Computed values

* Al6NiRu3 (#38): MACE-MPA-0 (machine-learned potential) formation enthalpy -0.7 eV atom⁻¹
* La3NbO7 (C2221), Hf substituting for Nb, 1 in 4: GGA-PBEsol substitutional energy 0.3 eV
* TeS (P212121), neutral S-on-Te antisite (site 1 of 2), 32-atom cell, S-rich: rVV10 formation energy E_f 0.0 eV
* SnCaSr (#216): PET-OMAD-S (machine-learned potential) Hill-averaged shear modulus G_H 10.32 GPa, Hill-averaged Young's modulus 27.53 GPa, C11 47.78 GPa, C12 17.55 GPa, C44 7.96 GPa, Poisson's ratio ν_H in the Hill approximation 0.334
* Pd2HfP2 (#164), (11-20) surface, t_film = 7.8 Å: GGA-PBEsol N(E) within ~0.2 eV of E_F 0.556 states/eV per atom
* TaHfCN (#166), (11-20) surface, t_film = 7.9 Å: r2SCAN+SOC (remark: doubtful: it includes the strain energy of another functional's geometry) surface energy σ 3.2 J m-2
* RhRu7 (#187), manganese-for-ruthenium substitution (site 4 of 4), Mn doping level: 14.3%: WC N(E) within ~0.4 eV of E_F 0.944 states/eV per atom
* CdPtRh2O6 (Cmmm), neutral Pt-on-Rh antisite, 30-atom cell: HSE N(E) within ~0.4 eV of E_F 0.325 states/eV per atom
* WFe3 (#221): WC net spin moment 0.4 μ_B/atom
* V3SrO7 (#59), bismuth-for-vanadium substitution (9-fold site), on 1 of 12 sublattice sites: HSE theoretical max. energy gap near E_F 0.788 eV, theoretical highest occupied to lowest unoccupied eigenvalue gap 0.689 eV, total magnetic moment per cell 10 μ_B, largest on-site spin moment 0.786 μ_B
* Zn5Sc4Ca (#123), (101) surface, t_film = 9.9 Å: GGA-PBEsol surface energy σ 1.5 J m-2
* MoNb3ZrHfN6 (#38): PET-OMAD-S (machine-learned potential) polycrystalline transverse sound velocity 3.943 km/s, Debye temperature Θ_D from the average sound velocity 593.6 K
* Cd4HgS2Se3 (R3m), (11-20) surface, 6.4 Å film: HSE12 theoretical minimum direct band gap 2.507 eV
* SrGeF6 (strontium hexafluorogermanate) (#148), neutral copper in an interstitial position, 32 atoms per supercell: HSE theoretical highest occupied to lowest unoccupied eigenvalue gap 2.860 eV, total magnetic moment per cell 1 μ_B, largest on-site spin moment 0.594 μ_B
* yuanjiangite (SnAu), gallium-for-gold substitution, Ga doping level: 6.25%: r²SCAN a-axis lattice constant 4.383 Å, c 5.555 Å, average distance from the dopant site to its 8 nearest neighbors 2.857 Å, change in average atomic volume 0.452 %
* CuLi2AsS4 (#121), nickel-for-lithium substitution, on 1 of 8 sublattice sites: HSE theoretical max. energy gap near E_F 1.070 eV, total magnetic moment per cell 1 μ_B, largest on-site spin moment 0.928 μ_B